Calculated properties

* copper(II) tetracyanidoborate in C2/m, no. 12: r2SCAN+rVV10 density ρ 1.74 g/cm^3, E<sub>hull</sub> (compound itself excluded from the hull) 633 meV atom⁻¹, atomization energy per atom 5.82 eV/atom
* ThI₂Br₂ in No. 100: r2SCAN+rVV10 formation enthalpy -1.62 eV/atom
* KSmF<sub>4</sub> in Pnma, no. 62: r2SCAN0 formation enthalpy -4.13 eV/atom
* CsEuBr<sub>2</sub>Cl in Pnma, no. 62: r2SCAN+rVV10 formation enthalpy -2.37 eV/atom
* BaTc<sub>2</sub>As<sub>2</sub> in I4/mmm, no. 139: r2SCAN formation enthalpy -0.63 eV/atom
* CaZn<sub>3</sub>Mn<sub>4</sub>O<sub>12</sub> in Im-3, no. 204: PBE formation enthalpy -1.70 eV/atom
* RbLiSiP<sub>2</sub> in Cmme, no. 67: G0W0@r2SCAN minimum direct G0W0 band gap (r2SCAN starting point) 2.98 eV, G₀W₀/r²SCAN gap difference E<sub>g</sub>(direct) − E<sub>g</sub>(fundamental) 0.71 eV
* LiBa4CuO4(CO3)2 in I-42m: r2SCAN cell volume per atom 14.1 Å³/atom